DFT results

Calculations on the nearest metal to an H on metal at an O vacancy holding two H (charge 0) in amorphous In-Ga-Zn oxide (In:Ga:Zn = 1:2:1) with HSE06 on r2SCAN geometries (remark: such values missed their lab check; a learned potential made the glass; some sites include a lasting rearrangement of the glass) yield a maximum absolute ⁷¹Ga quadrupolar coupling constant C_Q among 9 sites where that atom is Ga of 26.5 MHz, a standard deviation (1σ) of the magnitude of the ⁷¹Ga quadrupolar coupling constant C_Q over 9 sites where that atom is Ga of 6.8 MHz, a mean absolute ⁷¹Ga quadrupolar coupling constant C_Q for the 5 GaO_3H_1 sites of 20.3 MHz and a mean absolute ⁷¹Ga quadrupolar coupling constant C_Q for the 4 GaO_4H_1 sites of 17.4 MHz.
Calculations on the nearest metal to an H on metal at an O vacancy holding one H (charge -1; with two electrons trapped on metals) in amorphous mixed oxide of indium, gallium and zinc in the atomic proportions 1:1:4 with LAK on r2SCAN geometries (remark: such values missed their lab check; a learned potential made the glass; most sites may ionize in a larger cell; some sites include a lasting rearrangement of the glass; most sites are probably less stable than at charge +1) yield a mean absolute ⁷¹Ga NQCC (C_Q) across 5 sites where that atom is Ga of 13.9 MHz, a minimum absolute ⁷¹Ga quadrupolar coupling constant C_Q among 5 sites where that atom is Ga of 7.0 MHz, a maximum absolute ⁷¹Ga quadrupolar coupling constant C_Q among 5 sites where that atom is Ga of 24.1 MHz and a standard deviation (1σ) of the magnitude of the ⁷¹Ga quadrupolar coupling constant C_Q over 5 sites where that atom is Ga of 6.2 MHz.
With LAK on r2SCAN geometries, we obtain for the nearest metal to an H on metal at interstitial H (charge -1) in amorphous mixed oxide of indium, gallium and zinc in the atomic proportions 1:1:2 (remark: such values missed their lab check; a learned potential made the glass; some sites include a lasting rearrangement of the glass; most sites probably have a lower form) a mean absolute ⁷¹Ga NQCC (C_Q) across 9 sites where that atom is Ga of 17.6 MHz, a minimum absolute ⁷¹Ga quadrupolar coupling constant C_Q among 9 sites where that atom is Ga of 15.7 MHz, a maximum absolute ⁷¹Ga quadrupolar coupling constant C_Q among 9 sites where that atom is Ga of 22.4 MHz, a standard deviation (1σ) of the magnitude of the ⁷¹Ga quadrupolar coupling constant C_Q over 9 sites where that atom is Ga of 2.2 MHz, a mean absolute ⁷¹Ga quadrupolar coupling constant C_Q for the 4 GaO_3H_1 sites of 17.2 MHz and a mean absolute ⁷¹Ga quadrupolar coupling constant C_Q for the 4 GaO_4H_1 sites of 16.9 MHz.
With LAK on r2SCAN geometries, we obtain for the nearest metal to an H on metal at an O vacancy holding two H (charge 0) in non-crystalline Ga-Zn oxide of metal composition Ga:Zn = 2:1 (remark: such values missed their lab check; a learned potential made the glass) a mean absolute ⁷¹Ga NQCC (C_Q) across 15 sites where that atom is Ga of 19.7 MHz, a minimum absolute ⁷¹Ga quadrupolar coupling constant C_Q among 15 sites where that atom is Ga of 7.2 MHz, a maximum absolute ⁷¹Ga quadrupolar coupling constant C_Q among 15 sites where that atom is Ga of 34.3 MHz and a standard deviation (1σ) of the magnitude of the ⁷¹Ga quadrupolar coupling constant C_Q over 15 sites where that atom is Ga of 6.8 MHz.
Calculations on a metal with a share of the trapped electrons at an O vacancy (charge 0) in non-crystalline Ga-Zn oxide of metal composition Ga:Zn = 5:1 with LAK on r2SCAN geometries (remark: such values missed their lab check; a learned potential made the glass; some sites include a lasting rearrangement of the glass) yield a mean absolute ⁷¹Ga NQCC (C_Q) across 60 sites where that atom is Ga of 23.5 MHz, a minimum absolute ⁷¹Ga quadrupolar coupling constant C_Q among 60 sites where that atom is Ga of 11.0 MHz, a maximum absolute ⁷¹Ga quadrupolar coupling constant C_Q among 60 sites where that atom is Ga of 38.1 MHz, a standard deviation (1σ) of the magnitude of the ⁷¹Ga quadrupolar coupling constant C_Q over 60 sites where that atom is Ga of 6.2 MHz, a ⁷¹Ga mean absolute C_Q over 50 sites bonded to 3 O of 24.2 MHz and a ⁷¹Ga mean absolute C_Q over 10 sites bonded to 4 O of 20.3 MHz.
Calculations on the metal atom (of those within 4 Å) whose 1s level changes most at an O vacancy (charge +2) in non-crystalline In-Ga oxide of metal composition In:Ga = 3:1 with DFT-r2SCAN (remark: such values missed their lab check; a learned potential made the glass; some sites aren't minima in HSE06; some sites include a lasting rearrangement of the glass) yield a mean absolute ⁷¹Ga NQCC (C_Q) across 8 sites where that atom is Ga of 19.9 MHz, a minimum absolute ⁷¹Ga quadrupolar coupling constant C_Q among 8 sites where that atom is Ga of 10.4 MHz, a maximum absolute ⁷¹Ga quadrupolar coupling constant C_Q among 8 sites where that atom is Ga of 30.3 MHz, a standard deviation (1σ) of the magnitude of the ⁷¹Ga quadrupolar coupling constant C_Q over 8 sites where that atom is Ga of 7.1 MHz, a ⁷¹Ga mean absolute C_Q over 5 sites bonded to 4 O of 22.3 MHz and a ⁷¹Ga mean absolute C_Q over 3 sites bonded to 5 O of 16.0 MHz.
Calculations on a metal with a share of the trapped electrons at an O vacancy (charge 0) in amorphous In-Ga-Zn oxide (In:Ga:Zn = 2:1:3) with HSE06 on r2SCAN geometries (remark: such values missed their lab check; a learned potential made the glass; some sites may ionize in a larger cell) yield a mean absolute ⁷¹Ga NQCC (C_Q) across 7 sites where that atom is Ga of 18.4 MHz, a minimum absolute ⁷¹Ga quadrupolar coupling constant C_Q among 7 sites where that atom is Ga of 12.6 MHz, a maximum absolute ⁷¹Ga quadrupolar coupling constant C_Q among 7 sites where that atom is Ga of 26.0 MHz and a standard deviation (1σ) of the magnitude of the ⁷¹Ga quadrupolar coupling constant C_Q over 7 sites where that atom is Ga of 5.0 MHz.